First-principles data

Compound & Space group & System & Theory & Remark & Result \\
\hline
PtO2 (platinum dioxide) & Pa-3 & (111)-oriented surface, thickness t = 8.5 Å & DFT (r2SCAN) & - & mean nearest-neighbour (NN) spacing 1.995 Å; distance between the top and bottom atomic planes of the slab 7.680 Å; shortest interatomic distance 1.957 Å \\
Ba2CuO3 & Immm & (100) surface, 9.4 Å film & hybrid DFT (HSE06) & doubtful: it includes the strain energy of another functional's geometry & surface formation energy 1.2 J m⁻² \\
Au5 In2 Pd1 & Pbam & v_Pd⁰, vs. pure elements, 32 atoms/cell & DFT (r2SCAN) & - & formation energy 0.7 eV \\
C1 Ge1 Si3 & Imm2 & - & DFT (r2SCAN) & - & unit-cell parameter a 3.530 Å; b 17.75 Å; c-axis lattice parameter 5.079 Å; crystal density 3.524 g cm⁻³; mean nearest-neighbour (NN) spacing 2.060 Å; mean separation ⟨d⟩ between carbon and its 4 closest neighbors 1.977 Å \\
Mo3 Nb4 W2 & P-3m1 & Zr_Nb (14-fold site), site fraction 1/16 & DFT (r2SCAN) & - & unit-cell parameter a 4.553 Å; c-axis lattice parameter 8.385 Å; ⟨dNN⟩ (dopant site, 14-fold coordination) 3.005 Å; change in cell volume per atom 0.529 % \\
Ga1 In1 P1 Sb1 & P3m1 & Ge_Ga, doped with 11.1% germanium & DFT (r2SCAN) & - & unit-cell parameter a 4.264 Å; c-axis lattice parameter 6.974 Å; ⟨dNN⟩ (dopant site, 4-fold coordination) 2.598 Å; change in cell volume per atom 0.822 % \\
InGa2P3 & C2/m & - & hybrid DFT (HSE06) & - & shortest interatomic distance 2.193 Å \\
Ir1 Ni1 Sc1 Ti1 & F-43m & - & hybrid DFT (HSE06) & - & density of states N(E) averaged over approximately EF ± 0.2 eV 0.547 states/eV per atom; ⟨vF⟩ 4.684 10⁵ m/s \\
(110)-oriented Ge1 Ru5 Ti4 surface & P4/mmm & thickness t = 8.6 Å & hybrid DFT (HSE06) & - & calculated energy gap 0.0 eV \\
SnGe4S2Te3 & R3m & (11-20) surface, 8.1 Å film & SOGGA & - & calculated energy gap 0.8 eV \\
(100)-oriented In1 Rh3 surface & Pmmn & thickness t = 6.8 Å & r2SCAN+SOC & - & density of states N(E) averaged over approximately EF ± 0.2 eV 1.223 states/eV per atom \\
Ge1 Li4 Mg2 Si1 & Cmm2 & P_Si, site fraction 1/4 & DFT (PBEsol) & doubtful: the moment doesn't fit the electron count, so bands are partly filled on this k-mesh & M_tot per cell 0.624 μ_B; largest local magnetic moment (spin contribution) 0.019 μ_B \\
L12 TaRh3 & - & Ru_Ta, site fraction 1/8 & r2SCAN+SOC & - & density of states N(E) averaged over approximately EF ± 0.4 eV 0.721 states/eV per atom \\
MgZn7S5Se3 & Cm & As substituting for S (site 3 of 5), 1 in 10 & DFT (LDA) & doubtful & M_tot per cell 0.333 μ_B; largest local magnetic moment (spin contribution) 0.159 μ_B \\
Cl6 Re1 Tl2 & Fm-3m & Pb_Tl, site fraction 1/8 & DFT (PBEsol) & not the ground state & M_tot per cell 11 μ_B; largest local magnetic moment (spin contribution) 1.718 μ_B \\
Ba1 Bi1 H1 Mg1 & P4/nmm & - & DFT (PBEsol) & - & lowest optical phonon frequency at Γ (imaginary shown as negative) 59.17 cm⁻¹ \\